{"formula": "silicon(IV) oxide", "sg": "P3_121", "case": "mode I cleavage on (01-11), α-quartz structure, with a stepped cut in a cell of 7.31 × 9.83 Å at 110°", "xc": "PBEsol on rescaled r2SCAN geometries", "remark": "not checked against measurements; the slab may have begun to change phase, so it may depend on the thickness; the clean faces are a reconstruction, which may need heat to form; may depend on the slab's thickness; the indices depend on the axes' setting, which may be turned 180° about c from the usual one", "relaxed work of separation W_sep for the lowest-energy structure found with r2SCAN (both surfaces combined) [J m-2]": 1.996}
{"formula": "titanium monosilicide", "sg": "Pnma", "case": "mode I cleavage on (001), FeB structure type (axes b < c < a), 1.28 Å gap between the cut planes, Ti termination on both surfaces", "xc": "RPBE on rescaled r2SCAN geometries", "remark": "not checked against measurements", "relaxed cleavage energy (sum over both faces, 1×1 cell) [J m-2]": 3.47, "unrelaxed work of separation (both surfaces combined) [J m-2]": 3.84, "σ_max of the rigid traction–separation curve (estimated at the r²SCAN peak position) [GPa]": 29.4}
{"formula": "IrAl", "sg": "Pm-3m", "case": "cleavage on the (111) plane, cut between atomic planes 0.86 Å apart, with Al outermost on one side and Ir on the other", "xc": "PBEsol on rescaled r2SCAN geometries", "remark": "not checked against measurements; may be of another magnetic state", "relaxed cleavage energy (sum over both faces, 1×1 cell) [J m-2]": 5.18, "unrelaxed work of separation (both surfaces combined) [J m-2]": 5.75, "σ_max of the rigid traction–separation curve (estimated at the r²SCAN peak position) [GPa]": 34.0}
{"formula": "boron nitride", "sg": "P6_3mc", "case": "mode I cleavage on (10-10), wurtzite-type, cleavage plane between layers spaced 1.47 Å apart, exposing boron and nitrogen on each face", "xc": "PBEsol on rescaled r2SCAN geometries", "remark": "not checked against measurements", "relaxed cleavage energy (sum over both faces, 1×1 cell) [J m-2]": 4.55, "unrelaxed work of separation (both surfaces combined) [J m-2]": 8.36, "σ_max of the rigid traction–separation curve (estimated at the r²SCAN peak position) [GPa]": 83.1}
{"formula": "zirconium(IV) carbide", "sg": "Fm-3m", "case": "mode I cleavage on (210), stepped fracture surface, lateral cell size 4.71 Å by 10.54 Å", "xc": "r2SCAN+rVV10 on r2SCAN geometries", "remark": "not checked against measurements", "relaxed work of separation W_sep for the lowest-energy structure found with r2SCAN (both surfaces combined) [J m-2]": 5.33}
{"formula": "TiC", "sg": "Fm-3m", "case": "cleavage on the (210) plane, with a stepped cut in a cell of 4.33 × 9.68 Å", "xc": "PBEsol on rescaled r2SCAN geometries", "remark": "not checked against measurements; may depend on the slab's thickness", "relaxed work of separation W_sep for the lowest-energy structure found with r2SCAN (both surfaces combined) [J m-2]": 5.58}
{"formula": "copper", "sg": "Fm-3m", "case": "cleavage along a (100) plane doped with In at Cu sites, In coverage 3.92 atoms nm⁻² or 1 per 4 primitive 1×1 cells, no net cell charge, cleavage through a 1.79 Å interlayer gap", "xc": "PBEsol on rescaled r2SCAN geometries", "remark": "not checked against measurements", "relaxed work of separation W_sep (both surfaces combined) [J m-2]": 2.88}
{"formula": "Cu3Pd", "sg": "Pm-3m", "case": "mode I cleavage on (100), L1₂ structure, cleaved between planes 1.84 Å apart, pure Cu termination on one face and mixed Cu–Pd on the other", "xc": "PBEsol on rescaled r2SCAN geometries", "remark": "not checked against measurements", "relaxed cleavage energy (sum over both faces, 1×1 cell) [J m-2]": 3.72, "unrelaxed work of separation (both surfaces combined) [J m-2]": 3.76, "σ_max of the rigid traction–separation curve (estimated at the r²SCAN peak position) [GPa]": 25.7}
{"formula": "iridium", "sg": "Fm-3m", "case": "cleavage along a (111) plane doped with Pd at Ir sites, Pd coverage 3.91 atoms nm⁻² or 1 per 4 primitive 1×1 cells, no net cell charge, cleavage through a 2.22 Å interlayer gap", "xc": "r2SCAN+rVV10 on r2SCAN geometries", "remark": "not checked against measurements", "relaxed work of separation W_sep (both surfaces combined) [J m-2]": 5.54}
{"formula": "aluminium nitride", "sg": "P6_3mc", "case": "mode I cleavage on (0001), wz, stepped separation surface, lateral cell 6.21 Å by 6.21 Å, 60° between the in-plane vectors", "xc": "PBEsol on rescaled r2SCAN geometries", "remark": "not checked against measurements; may depend on the slab's thickness", "relaxed work of separation W_sep for the lowest-energy structure found with r2SCAN (both surfaces combined) [J m-2]": 5.73}
{"formula": "elemental iron", "sg": "Im-3m", "case": "cleavage along a (100) plane doped with Si at Fe sites, Si coverage 3.22 atoms nm⁻² or 1 per 4 primitive 1×1 cells, no net cell charge, cleavage through a 1.39 Å interlayer gap", "xc": "GGA-PBEsol", "remark": "not checked against measurements", "relaxed work of separation W_sep (both surfaces combined) [J m-2]": 5.89}
{"formula": "gallium monoarsenide", "sg": "F-43m", "case": "mode I cleavage on (111), stepped cleavage, 8.02 × 8.02 Å surface cell, γ = 60°", "xc": "HSE06 on r2SCAN geometries", "remark": "not checked against measurements; may depend on the slab's thickness; may be of another magnetic state", "relaxed work of separation W_sep for the lowest-energy structure found with r2SCAN (both surfaces combined) [J m-2]": 1.753}
{"formula": "Mg", "sg": "P63/mmc", "case": "cleavage on the (0001) plane, cut between atomic planes 2.57 Å apart", "xc": "r2SCAN+rVV10 on r2SCAN geometries", "remark": "not checked against measurements", "relaxed cleavage energy (sum over both faces, 1×1 cell) [J m-2]": 1.382, "unrelaxed work of separation (both surfaces combined) [J m-2]": 1.385, "σ_max of the rigid traction–separation curve (estimated at the r²SCAN peak position) [GPa]": 7.95}
{"formula": "indium monophosphide", "sg": "F-43m", "case": "mode I cleavage on (111), cleaved between atomic layers 2.56 Å apart, one surface In-terminated and the other P-terminated", "xc": "PBEsol on rescaled r2SCAN geometries", "remark": "not checked against measurements; may depend on the slab's thickness", "relaxed cleavage energy (sum over both faces, 1×1 cell) [J m-2]": 2.55, "unrelaxed work of separation (both surfaces combined) [J m-2]": 2.58}
{"formula": "ZrB2", "sg": "P6/mmm", "case": "cleavage on the (10-10) plane, AlB2-type structure, cut between atomic planes 0.91 Å apart, with B outermost on one side and Zr on the other", "xc": "RPBE on rescaled r2SCAN geometries", "remark": "not checked against measurements; may be of another magnetic state", "relaxed cleavage energy (sum over both faces, 1×1 cell) [J m-2]": 7.23, "unrelaxed work of separation (both surfaces combined) [J m-2]": 8.25, "σ_max of the rigid traction–separation curve (estimated at the r²SCAN peak position) [GPa]": 50.8}